Calculated properties

Cr(Ga) in wurtzite GaN in P63mc, No. 186 (charge 0, spin 3/2, about C1 symmetry, nucleus: Ga with 4 N at 1.92 to 1.95 Å, 3.23 Å from the atom with the most spin) was studied in HSE06 (remark: the isotropic part lacks core polarization), where its principal value of A(⁶⁹Ga) closest to zero equals 22.9 MHz, its intermediate-magnitude principal value of the ⁶⁹Ga hyperfine tensor equals 24.1 MHz and its principal value of A(⁶⁹Ga) with the greatest magnitude equals 27.3 MHz.